Simulation summary

B3LYP-D4/C-PCM with 12 explicit outer waters predicts that [In(NH3)6]³⁺ dissolved in water (octahedral coordination, spin singlet) has an average In–NH3 bond length of 2.285 Å, a no. of H-bonds donated to outer H₂O of 7 and a number of hydrogen bonds accepted from outer-sphere water molecules of 0.00.